Crystal, Space group, System, Theory, Remark, Result
AlB2-type vanadium diboride, -, -, DFT-r2SCAN, -, mean density of states in a window of roughly ±0.2 eV centred on EF 0.382 states/eV per atom; mean magnitude of the group velocity on the Fermi surface 5.097 10⁵ m/s
YTiPt6, P4/mmm, +2.25% shear strain between [110] and [001], DFT (LDA), -, mean density of states in a window of roughly ±0.2 eV centred on EF 0.491 states/eV per atom
CeLu2In3, P4/mmm, -, PBEsol+U+SOC, -, mean density of states in a window of roughly ±0.2 eV centred on EF 1.567 states/eV per atom; maximum atom-resolved spin moment 0.634 μ_B; largest single-atom μ_orb (magnitude) 0.385 μ_B
tetragonal BaMg2Ni3, P4/mmm, -, AM05, -, mean density of states in a window of roughly ±0.2 eV centred on EF 0.782 states/eV per atom
Hf2Pd3Au4, C2/m, +0.8% uniaxial strain along [010], DFT-HSE06, -, mean density of states in a window of roughly ±0.2 eV centred on EF 0.245 states/eV per atom; energy difference ΔE with respect to the unstrained lattice 0.416 meV atom⁻¹; uniaxial stress σ (positive in tension) 0.827 GPa
orthorhombic AgSe3Sn2, Immm, (001) in-plane biaxial strain of +2%, DFT-r2SCAN, -, mean density of states in a window of roughly ±0.2 eV centred on EF 0.352 states/eV per atom; energy difference ΔE with respect to the unstrained lattice 5.510 meV atom⁻¹; mean in-plane stress σ∥ (positive = tensile) 1.835 GPa
tetragonal CoCr2Rh4V, I4/mmm, -, DFT-PBEsol, doubtful, mean density of states in a window of roughly ±0.2 eV centred on EF 1.134 states/eV per atom; spin polarisation in the vicinity of the Fermi level 25.43 %; maximum atom-resolved spin moment 1.418 μ_B
trigonal Ge2LaNi2Ti, P-3m1, -, SCAN, -, mean density of states in a window of roughly ±0.2 eV centred on EF 0.597 states/eV per atom
IrPtNi3Al5, P4mm, -, DFT-PBEsol, -, mean density of states in a window of roughly ±0.2 eV centred on EF 0.339 states/eV per atom
monoclinic S2Sc3Se2, C2/m, uniaxial strain ε = +1% along [010], DFT-PBEsol, -, mean density of states in a window of roughly ±0.2 eV centred on EF 0.444 states/eV per atom; energy difference ΔE with respect to the unstrained lattice 0.609 meV atom⁻¹; uniaxial stress σ (positive in tension) 0.982 GPa
alpha-AuTi, -, (001) in-plane biaxial strain of +1%, LDA+SOC, -, mean density of states in a window of roughly ±0.2 eV centred on EF 0.557 states/eV per atom; mean magnitude of the group velocity on the Fermi surface 3.715 10⁵ m/s
cubic CLiRu3, Pm-3m, -, DFT-r2SCAN, -, mean density of states in a window of roughly ±0.2 eV centred on EF 1.270 states/eV per atom; Hill shear modulus 97.51 GPa; E_VRH 255.0 GPa; elastic stiffness c11 456.4 GPa; elastic stiffness c12 102.8 GPa; elastic stiffness c44 63.99 GPa
SrPtSn2Ge, I4mm, -, DFT-PBEsol, -, mean density of states in a window of roughly ±0.2 eV centred on EF 0.273 states/eV per atom; Hill shear modulus 30.11 GPa; E_VRH 79.77 GPa; elastic stiffness c11 115.1 GPa; elastic stiffness c12 47.07 GPa; elastic stiffness c13 60.62 GPa
tetragonal CoIrOs4Si2, P-4m2, using the Mo4IrCoSi2 cell parameters, DFT-HSE06, -, mean density of states in a window of roughly ±0.2 eV centred on EF 0.519 states/eV per atom; spin polarisation in the vicinity of the Fermi level 19.48 %; maximum atom-resolved spin moment 2.141 μ_B
trigonal Mg6PtRh2, P-3m1, -, SOGGA11, -, mean density of states in a window of roughly ±0.2 eV centred on EF 0.302 states/eV per atom
tetragonal AlNi2V, P4/mmm, (001) in-plane biaxial strain of +2%, MS-PBEl, -, mean density of states in a window of roughly ±0.2 eV centred on EF 0.931 states/eV per atom; mean magnitude of the group velocity on the Fermi surface 3.227 10⁵ m/s; energy difference ΔE with respect to the unstrained lattice 3.419 meV atom⁻¹; mean in-plane stress σ∥ (positive = tensile) 2.467 GPa